DFT results

Compound & Functional & Mean linear thermal expansion at 300 K in the full quasi-harmonic approximation by HSE06 [10⁻⁶/K] \\
\hline
sodalite-type Mg4P6N12S & fully quasi-harmonic phonons in HSE06 (with r²SCAN's k-mesh correction) & 2.6 \\